Simulation summary

Task: estimate the DFT-HSE06 result for HgMo2Te4 (P-3m1, trigonal).
Answer: calculated Eg^dir 1.26 eV and bandgap calculated with spin–orbit coupling (SOC) 1.04 eV

Task: estimate the DFT-HSE06 result for In15MoO24 (C2, monoclinic).
Answer: calculated energy band gap 0.00 eV

Q: What does DFT-r2SCAN give for TlIn3P4 (P-43m, cubic)?
A: The E_form is -0.24 eV per atom.

Q: What does RPBE give for the (116) Mg5RhPd5Pb surface (I-4m2, tetragonal)?
A: The H adsorption energy (RPBE) is -0.53 eV.

Task: estimate the DFT-r2SCAN result for ZrVSi (Pnma, orthorhombic).
Answer: maximum on-site magnetic moment 0.69 Bohr magnetons, saturation magnetic polarisation Js 0.00 T, absolute spin polarisation at the Fermi level 0.00 % and energy of the lowest non-ferromagnetic order relative to the ferromagnetic state -5 meV per magnetic atom

Task: estimate the DFT-r2SCAN result for Ni2RhAu2Zn3Ga (I4mm, tetragonal).
Answer: E_form -0.32 eV per atom

Q: What does DFT-r2SCAN give for zircon (ZrSiO4)?
A: The static dielectric constant used in the polaron calculation is 12.4 and the average LO phonon energy is 82 meV.

Q: What does DFT-HSE06 give for Nb7Mo4ReO32 (P1, triclinic)?
A: The total magnetic moment per atom is 0.00 μB per atom.

Task: estimate the DFT-r2SCAN result for PbGd8O13 (C2/m, monoclinic) (remark: the magnetic order is undecided).
Answer: total magnetic moment per atom 0.21 μB per atom

Task: estimate the r2SCAN+rVV10 result for Cu11Mg4Sn4SbTe20 (I-42m, tetragonal).
Answer: mass per unit volume 5.63 g/cm^3, decomposition energy (negative if stable) 34 meV per atom, E_coh per atom 3.28 eV per atom and density of states at the Fermi energy 0.07 per eV per atom

Q: What does r2SCAN+rVV10 give for Li8Cd2As2Se3 (R-3m)?
A: The total magnetic moment per atom is 0.00 μB per atom.

Task: estimate the DFT-r2SCAN result for Pt2Zn (P2/m, monoclinic).
Answer: bulk modulus K 220 GPa

Task: estimate the DFT-r2SCAN result for Sc6GeS5 (C2/m, monoclinic).
Answer: bulk modulus K 99 GPa

Q: What does DFT-r2SCAN give for Fe2Rh3Pd (P4/mmm, tetragonal)?
A: The mass per unit volume is 10.76 g/cm^3, the decomposition energy (negative if stable) is 94 meV per atom, the E_coh per atom is 5.03 eV per atom and the density of states at the Fermi energy is 0.67 per eV per atom.

Q: What does DFT-r2SCAN give for LaScHf2N4 (R-3m, rhombohedral)?
A: The bulk modulus K is 208 GPa.

Q: What does DFT-r2SCAN give for HfMnGe (Pnma, orthorhombic)?
A: The total magnetic moment per atom is 0.00 μB per atom.

Q: What does DFT-r2SCAN give for the (310) Ti3ON3 surface (I-43m, cubic)?
A: The surface energy γ is 1.39 J/m².

Q: What does r2SCANh give for Lu15CuTi7WO40 (P1, triclinic)?
A: The volume is 13.9 Å3/atom.

Q: What does r2SCAN+rVV10 give for NbNi8InGa6 (Pm-3m)?
A: The total magnetic moment per atom is 0.00 μB per atom.

Q: What does r2SCAN+rVV10 give for K2Ba4SbAsO2 (Cmcm, orthorhombic)?
A: The volume is 29.2 Å3/atom.

Q: What does DFT-r2SCAN give for Gd10Lu3Sc3O24 (P-1, triclinic)?
A: The mass per unit volume is 7.43 g/cm^3, the decomposition energy (negative if stable) is 12 meV per atom and the E_coh per atom is 7.10 eV per atom.

Task: estimate the DFT-r2SCAN result for CoAl2 (Fd-3m, cubic).
Answer: mass per unit volume 4.79 g/cm^3, decomposition energy (negative if stable) 45 meV per atom, E_coh per atom 4.36 eV per atom and density of states at the Fermi energy 0.50 per eV per atom

Task: estimate the r2SCAN+rVV10, without spin-orbit coupling, over all directions result for Cd(OH)Cl (P63mc).
Answer: electron band mass 0.33 m_e

Q: What does r2SCAN+rVV10 give for Mg2SnSe4 (Fd-3m, cubic)?
A: The volume is 24.5 Å3/atom.

Q: What does r2SCAN+rVV10 give for CdZnSe2 (P-4m2, tetragonal)?
A: The total magnetic moment per atom is 0.00 μB per atom.

Q: What does DFT-r2SCAN give for the (111) surface of Bi3Se2S2 (C2/m) (remark: on the BiSeS side of (111), O next to Bi, H to S)?
A: The Ea(H2O* dissociation, r2SCAN) is 0.51 eV, the dissociative chemisorption energy of H2O with fragments on neighbouring sites at the r²SCAN level is 0.06 eV and the DFT-r2SCAN transition-state energy for bond cleavage in H2O is 0.08 eV.

Q: What does DFT-r2SCAN give for Zr4SiC2 (Cmcm, orthorhombic)?
A: The specific surface energy of the easiest face in its most favourable termination is 1.95 J/m² and the work function of the most stable termination of the lowest-energy surface is 3.62 eV.

Q: What does DFT-r2SCAN give for the (0001) surface of TaNb2C2 (R-3m)?
A: The surface energy γ is 2.46 J/m².

Task: estimate the r2SCAN+rVV10 result for Bi8W7Se8S18 (P3, trigonal) (without spin polarization).
Answer: calculated Eg^dir 0.39 eV

Task: estimate the DFT-r2SCAN result for GaAlN2 (Cmmm).
Answer: bulk modulus K 192 GPa

Q: What does r2SCAN+rVV10 give for Ag7MnGaSn3Te4Se8 (P1, triclinic)?
A: The E_form is -0.28 eV per atom.

Q: What does r2SCAN+rVV10 give for Co2Ga2Rh3Te8 (P-3m1, trigonal)?
A: The maximum on-site magnetic moment is 1.69 Bohr magnetons, the saturation magnetic polarisation Js is 0.00 T, the absolute spin polarisation at the Fermi level is 0.00 % and the energy of the lowest non-ferromagnetic order relative to the ferromagnetic state is -50 meV per magnetic atom.